DFT results

Crystal & System & Theory & Remark & Result \\
\hline
bare monoclinic HfO2(-111) & ordered monolayer of the carboxylic acid C13H10O2 (R-COOH → RCOO* + H*, R = biphenyl-4-yl, H* on a surface anion), 4.58 molecules per nm², 2 per cell & rev-vdW-DF2 & not checked against measurements & reaction energy per molecule (from the uncoated surface and the gas, negative if favourable) -2.71 eV; reaction energy per area (from the uncoated surface and the gas, negative if favourable) -12.4 eV/nm² \\
bare Cu₂O(111) surface & ordered monolayer of the alcohol C8H18O (R-OH → RO* + H*, R = octyl, H* on a surface anion), grafting density 4.84 molecules/nm², 3 per simulation cell & optB88-vdW on rev-vdW-DF2 geometries & not checked against measurements; a non-stoichiometric surface may be more stable; not every molecule is bonded to the surface; protons moved, so the layer isn't quite the equation's product; includes a rearrangement of the surface & reaction energy per molecule (from the uncoated surface and the gas, negative if favourable) -1.99 eV \\
bare Cu(111) & ordered monolayer of the alkyne C10H18 (R-C≡CH → RCC* + ½ H2, R = octyl), 3.64 molecules per nm², 1 per cell & rev-vdW-DF2 & not checked against measurements & reaction energy per molecule (from the uncoated surface and the gas, negative if favourable) -1.31 eV; reaction energy per area (from the uncoated surface and the gas, negative if favourable) -4.8 eV/nm²; work function of the uncoated surface 5.07 eV \\
clean anatase TiO₂(101) surface & ordered monolayer of the thiol C8H18S (R-SH → RS* + H*, R = octyl, H* on a surface anion), grafting density 5.17 molecules/nm², 2 per simulation cell & r²SCAN+rVV10 on rev-vdW-DF2 geometries & not checked against measurements; protons moved, so the layer isn't quite the equation's product & reaction energy per molecule (from the uncoated surface and the gas, negative if favourable) -1.46 eV \\
bare m-WO₃(001) surface & ordered monolayer of the thiol C10H5F17S (R-SH → RS* + H*, R = 1H,1H,2H,2H-perfluorodecyl, H* on a surface anion), grafting density 1.84 molecules/nm², 1 per simulation cell & BEEF-vdW on rev-vdW-DF2 geometries & not checked against measurements; protons moved, so the layer isn't quite the equation's product & reaction energy per molecule (from the uncoated surface and the gas, negative if favourable) -1.38 eV \\
bare α-Al2O3(0001) & ordered monolayer of the carboxylic acid C12H24O3 (R-COOH → RCOO* + H*, R = 11-hydroxyundecyl, H* on a surface anion), 3.41 molecules per nm², 2 per cell & r²SCAN+rVV10 on rev-vdW-DF2 geometries & not checked against measurements & reaction energy per molecule (from the uncoated surface and the gas, negative if favourable) -3.33 eV \\
clean Ru(0001) & ordered monolayer of the sulfonic acid C4H10O3S (R-SO3H → RSO3* + ½ H2, R = butyl), grafting density 4.54 molecules/nm², 2 per simulation cell & rev-vdW-DF2 & not checked against measurements & reaction energy per molecule (from the uncoated surface and the gas, negative if favourable) -2.07 eV; reaction energy per area (from the uncoated surface and the gas, negative if favourable) -9.4 eV/nm²; work function of the uncoated surface 5.34 eV \\
bare TiN(100) surface & ordered monolayer of the phosphonic acid C6H7O3P (R-PO(OH)2 → RPO3H* + ½ H2, R = phenyl), grafting density 3.2 molecules/nm², 2 per simulation cell & rev-vdW-DF2 & not checked against measurements & reaction energy per molecule (from the uncoated surface and the gas, negative if favourable) -3.25 eV; reaction energy per area (from the uncoated surface and the gas, negative if favourable) -10.4 eV/nm²; work function of the uncoated surface 3.19 eV \\
clean W(110) & ordered monolayer of the carboxylic acid C12H24O2 (R-COOH → RCOO* + ½ H2, R = undecyl), grafting density 4.72 molecules/nm², 1 per simulation cell & r²SCAN+rVV10 on rev-vdW-DF2 geometries & not checked against measurements & reaction energy per molecule (from the uncoated surface and the gas, negative if favourable) -3.13 eV; work function of the uncoated surface 5.02 eV \\
clean Mo(110) & ordered monolayer of the amine C8H19N (R-NH2 → RNH2*, R = octyl), grafting density 4.09 molecules/nm², 2 per simulation cell & optB88-vdW on rev-vdW-DF2 geometries & not checked against measurements & reaction energy per molecule (from the uncoated surface and the gas, negative if favourable) -1.91 eV \\
bare monoclinic ZrO2(-111) & ordered monolayer of the alcohol C18H38O (R-OH → RO* + H*, R = octadecyl, H* on a surface anion), 2.25 molecules per nm², 1 per cell & rev-vdW-DF2 & not checked against measurements & reaction energy per molecule (from the uncoated surface and the gas, negative if favourable) -2.82 eV; reaction energy per area (from the uncoated surface and the gas, negative if favourable) -6.4 eV/nm² \\
clean Au(111) & ordered monolayer of the thiol C7H8S (R-SH → RS* + ½ H2, R = benzyl), grafting density 4.58 molecules/nm², 2 per simulation cell & rev-vdW-DF2 & not checked against measurements; without the metal adatoms that real thiolates bind; without the herringbone reconstruction & reaction energy per molecule (from the uncoated surface and the gas, negative if favourable) -1.01 eV; reaction energy per area (from the uncoated surface and the gas, negative if favourable) -4.6 eV/nm² \\